First-principles data

## GeSi3C3Sn in P1, #1, As dopant on a C site (As(C)) (site 6 of 6), 1 in 12
HISS results
electronic density of states near the Fermi level (within about 0.4 eV): 0.100 states/eV per atom

## LaNiCuGa (11-20) surface in R3m, #160, 8.4 Å film
HSE12s results
E_vac − EF: 3.53 eV

## Al3AsSb2 in Pm
vdW-DF3-opt1 results
calculated maximum gap around the Fermi energy: 0.636 eV
calculated E_gap (HOMO-LUMO): 0.636 eV

## CuAlSe2 (101) surface in P4_2/m, #84, 16.7 Å film
PBEsol+D3(BJ) results
remark: doubtful: it includes the strain energy of another functional's geometry
surface energy σ: 0.58 J/m2

## Sr6RhSb2, slab model of the (10-10) surface, about 8 Å thick (on the ordered crystal's own axes)
GGA-PBEsol results
electronic density of states near the Fermi level (within about 0.2 eV): 0.561 states/eV per atom

## BaSn2O3 (001) surface in Imma, #74, 15.4 Å film
HSE results
calculated minimum direct energy gap: 1.749 eV

## Nb5Si3 in P63/mcm, Sc substituting for Nb (8-fold site), 1 in 20
r²SCAN results
ΔE_sub: 0.40 eV

## MgNi2IrO6 in R3, #146, neutral Ni antisite on the Ir site (Ni(Ir)), 40-atom cell
r²SCAN results
remark: doubtful
calculated E_gap (HOMO-LUMO): 0.000 eV

## Ag2SnSbTe4 in P2/m, #10, neutral Sn antisite on the Sb site (Sn(Sb)), 32-atom cell, from the pure elements
PET-OMat-S (machine-learned potential) results
E_f: -0.39 eV

## NbW3S6Te2 in Cm, #8, neutral missing S atom (V(S)) (site 4 of 6), 24-atom cell
MS0 results
electronic density of states near the Fermi level (within about 0.4 eV): 0.349 states/eV per atom

## Mo3Al2C in P4_132, #213
SCAN results
remark: doubtful: it includes the strain energy of another functional's geometry
formation energy from the elements: -0.20 eV per atom

## Al2Se2Te in I4_1md, #109
GGA-PBEsol results
remark: doubtful
electron effective mass m*: 0.38 m_0

## Mo2AsP in P-6m2, #187, Mn dopant on a Mo site (Mn(Mo)), 1 in 18
GGA-PBEsol results
ΔE_sub: 0.67 eV

## Pb3TeO4I2 in C2, neutral I-on-Pb antisite (site 2 of 3), 30-atom cell
RS-DDH results
calculated maximum gap around the Fermi energy: 1.347 eV
calculated E_gap (HOMO-LUMO): 0.829 eV
total magnetization of the cell: 1 μB
largest on-site spin moment: 0.293 μB

## Cs3Rb2AuBi2 (10-10) surface in R-3m, #166, 5.5 Å film
HISS results
remark: doubtful: the gap is so narrow that the bands may be crossed or inverted
calculated minimum direct energy gap: 0.047 eV

## D022 NbPd3 in I4/mmm, Zr substituting for Pd (site 1 of 2), 1 in 27
r2SCAN+SOC results
electronic density of states near the Fermi level (within about 0.4 eV): 0.524 states/eV per atom

## Y4ZnAl3 in P4/mmm, #123
HSE results
calculated band gap: 0.00 eV

## A15 V3Ge in Pm-3n, #223, Cr dopant on a Ge site (Cr(Ge)), 1 in 8
HSE results
ΔE_sub: 2.59 eV

## CrBr2 in P4_2/mnm, #136
r2SCAN+rVV10 results
average volume per atom: 27.0 Å3/atom

## CsSrBiBr6 in P312, #149
GGA-PBEsol results
remark: doubtful
hole effective mass (harmonic mean over directions): 6.655 m_0

## PdAu6Cu in P4/mmm, #123, neutral O at an interstitial site (O(i)), 32-atom cell, from the pure elements
MACE-MPA-0 (machine-learned potential) results
E_f: 1.05 eV

## AuIn, slab model of the (001) surface, about 13 Å thick
HSE results
calculated band gap: 0.00 eV

## Rh4CuAl5 (101) surface in P4/mmm, #123, 11.6 Å film
r²SCAN results
surface energy σ: 2.64 J/m2

## AgCdInSe3 (010) surface in Cm, #8, 8.5 Å film
r2SCAN+SOC results
remark: doubtful: it includes the strain energy of another functional's geometry
surface energy σ: 0.32 J/m2

## Sr2FeAuO6 in R-3
GGA-PBEsol results
remark: not the ground state; doubtful
average volume per atom: 12.0 Å3/atom

## Ti6Ru7Al16 in Fm-3m, #225, neutral missing Al atom (V(Al)) (13-fold site), 29-atom cell
r²SCAN results
electronic density of states near the Fermi level (within about 0.4 eV): 0.560 states/eV per atom

## Ba8RhAu4 in R-3m, #166, neutral Rh antisite on the Au site (Rh(Au)) (site 1 of 2), 26-atom cell
r²SCAN results
average outward breathing displacement of the defect's nearest neighbours: -0.210 Å
greatest distance moved by any host atom: 0.210 Å

## Ag3GeS4 in Pmn21, (010) surface, 13.6 Å film
HSE results
calculated band gap: 0.00 eV

## SrZn2Ge2 (100) surface in P4/nmm, #129, 6.5 Å film
r²SCAN results
E_vac − EF: 4.04 eV

## PdAuSn4 in P4/mmm, #123
PET-OMAD-S (machine-learned potential) results
isotropic shear modulus μ (Hill approximation): 10.23 GPa
VRH Young's modulus: 29.39 GPa
elastic stiffness constant C11: 89.71 GPa
elastic stiffness constant C12: 76.77 GPa
elastic stiffness constant C13: 64.78 GPa
elastic stiffness constant C33: 99.91 GPa

## TiGa2F8 in C2/m, (010) surface, 3.4 Å film
r²SCAN results
calculated minimum direct energy gap: 2.582 eV

## Ru5Pt in P-62m, neutral Ru-on-Pt antisite, 36-atom cell
mBEEF results
electronic density of states near the Fermi level (within about 0.4 eV): 0.863 states/eV per atom